First-principles data

We ran LAK on r2SCAN geometries on an H atom (neighbours Ga at 1.60 Å (which has 3 O); nearest O at 2.54 and 2.55 Å) at an O vacancy holding one H (charge +1; as H on metal; the missing O was bonded to 2 In and 2 Ga; nearest metals Ga at 1.9 Å, In at 2.2 Å, Ga at 2.6 Å, In at 2.8 Å and In at 3.5 Å) in amorphous InGaZnO4 (cooled at 270 K/ps) (remark: such values missed their lab check, which had only other elements; a learned potential made the glass) and found that its ²H C_Q is 0.068 MHz and its η (EFG) is 0.12.